Computed values

At the PBEsol level, Pd6CoAl2 (Fmmm) (+1% biaxial strain in the (001) plane) shows a total magnetic moment per atom of 0.24 Bohr magnetons per atom.
At the TASK level, a sheet of WMoO6 (+0.8% biaxial strain in its plane) shows a directional harmonic mean hole mass ⟨1/mh*⟩⁻¹ of 1.174 m_0.
At the PBEsol level, Pt3Co3Al2 intermetallic (Pmmm) shows a polycrystalline longitudinal elastic wave velocity vl of 5.085 km/s, a polycrystalline transverse sound velocity of 2.597 km/s and an elastic Debye temperature θD of 369.1 K.
According to rVV10, titanium zirconium molybdenum selenide (Ti2ZrMoSe8) (C2/m) (biaxially strained by +3% in the (100) plane) has an average volume per atom of 23.9 Å^3/atom.
At the MEAM (force field) level, Co2Al3 (P-3m1) (-1% biaxial strain in the (11-20) plane) shows an average volume per atom of 13.4 Å^3/atom.
At the PET-OMat-S (machine-learned potential) level, aluminum nickel sulfide (Al3NiS6) (R-3) shows an average volume per atom of 17.5 Å^3/atom.
At the PBEsol level, Sr2BiSbO6 (R-3) (at the lattice parameters of Ca2BiSbO6) shows a computed energy band gap of 2.28 eV.
At the PBEsol level, magnesium cadmium zinc sulfide (MgCd2Zn3S6) (P3m1) (P3m1 configuration, 14% heteroatomic pairs) shows an average volume per atom of 21.5 Å^3/atom.
According to PBEsol, sodium scandium chloride (Na3ScCl6) (R3) has a computed min. direct gap of 4.173 eV.
According to WC, lanthanum indium mercury telluride (LaInHgTe3) (Cmcm) has an average volume per atom of 32.5 Å^3/atom.
At the r²SCAN level, zirconium gold fluoride (ZrAuF6) (Fm-3m) (remark: doubtful) shows an average volume per atom of 19.3 Å^3/atom.
According to PBEsol, Cd3S2Se (R3m) has an elastic Debye temperature θD of 203.4 K.
According to PBEsol, CdMnSn intermetallic (P4/nmm) (remark: not the ground state) has a total magnetic moment per atom of 0.00 Bohr magnetons per atom.
According to r²SCAN, FePt6Ni intermetallic (P4/mmm) (+2% equibiaxial strain in (001), other strain components zero) has a total magnetic moment per atom of 0.55 Bohr magnetons per atom.
According to r²SCAN, barium tin sulfide (Ba5SnS6) (C2/m) (biaxially strained by +3% in the (100) plane) has an E_strained − E_unstrained of 11.60 meV/atom and a half-trace of the in-plane stress tensor (compression negative) of 1.971 GPa.
According to HSE06, Cs2K3AuO2Te (P-4m2) (at the lattice parameters of K3Rb2AuO2Te) has an electron effective mass of 1.06 m_0.
According to PET-OMAD-S (machine-learned potential), yttrium palladium zinc silicide (Y2Pd3ZnSi4) (P-4m2) (biaxially strained by +1% in the (001) plane) has an average volume per atom of 16.9 Å^3/atom.
At the MACE-MPA-0 (machine-learned potential) level, Au4CuBi4 intermetallic (I-42m) shows a shear modulus (VRH average) of 9.96 GPa, a polycrystalline Young's modulus (Hill) of 28.47 GPa, a c11 of 100.7 GPa, a c12 of 49.54 GPa, a c13 of 49.65 GPa and a c33 of 109.0 GPa.
According to rev-vdW-DF2, Li2RhGa (F-43m) (-2.4% biaxial strain in the (001) plane) (remark: doubtful) has an E_strained − E_unstrained of 4.301 meV/atom.
At the PBEsol level, lithium cadmium nitride (Li4CdN2) (C2/m) (biaxially strained by -2.4% in the (0001) plane) (remark: doubtful) shows an electron effective mass of 0.61 m_0.
At the r²SCAN level, Al4N2AsSb (P-4m2) shows an average DOS within approximately ±0.2 eV of the Fermi level of 0.196 states/eV per atom.
At the MACE-MPA-0+D3(BJ) (machine-learned potential) level, InGaSeTe (P-6m2) shows a c44 of 12.96 GPa and a ν (Hill average) of 0.263.
At the PBEsol level, gold gallium carbide (Au2Ga2C3) (R3m) (at the lattice parameters of Au2Al2C3) shows an average DOS within approximately ±0.2 eV of the Fermi level of 0.322 states/eV per atom.
According to PET-OMat-S (machine-learned potential), Ge3Si4C3 (R3m) has a formation energy of 0.43 eV atom⁻¹.
At the PET-MAD-S 1.6 (machine-learned potential) level, TiZnBi (I4/mmm) shows an average volume per atom of 20.5 Å^3/atom.
At the HSE06 level, Tl2CdPbS4 (P4/nbm) shows a computed energy band gap of 0.72 eV.
According to PBEsol, CsCdP3O6 (R3) has a theoretical density of 3.790 g/cc, a mean NN distance of 1.769 Å, a cell length a of 9.388 Å, a lattice constant c of 7.477 Å and a mean distance between the phosphorus site and the 2 closest atoms of 1.589 Å.
According to HSE06, CuBiS2 (I-42d) has a computed energy band gap of 0.72 eV. As measured, CuBiS2 (Pnma) has a band gap of 1.65 eV.
At the HSE03 level, Ni5Co2Sn intermetallic (I4/mmm) (external pressure of 2.5 GPa) shows a computed energy band gap of 0.00 eV.
According to rev-vdW-DF2, HfTaS2Se2 (C2/m) (biaxially strained by -0.75% in the (100) plane) has an average volume per atom of 21.7 Å^3/atom.
According to rev-vdW-DF2, In2Si4O11 (P-1) has a computed min. direct gap of 2.100 eV.
According to r²SCAN, Ir3CuAl3 intermetallic (R3m) (at the lattice parameters of Ni3CuAl3) has a mean NN distance of 2.482 Å and a mean distance between the iridium site and the 12 closest atoms of 2.641 Å.